Formula & Case & Theory & Remark & Shift of the top interface's electron barrier from the unmodified interface's [eV] \\
\hline
short-circuited Mo(110)/Pca2_1-Hf₀.₅Zr₀.₅O₂(001)/Mo(110) heterostructure & 8 cation planes thick, ordered alloy, bcc Mo strained to fit the film, abrupt single-domain model, polarization counted from cubic fluorite, with W in place of the metal of the electrode's first plane at its top interface, polarized away from the top interface & LDA on r2SCAN+rVV10 geometries & not checked against measurements & -0.05 \\
short-circuited W(110)/Pca2_1-Hf₀.₅Zr₀.₅O₂(001)/W(110) heterostructure & 8 cation planes thick, ordered alloy, bcc W strained to fit the film, abrupt single-domain model, polarization counted from cubic fluorite, with Ti in place of the metal of the electrode's first plane at its top interface, polarized away from the top interface & LDA on r2SCAN+rVV10 geometries & not checked against measurements & -0.34 \\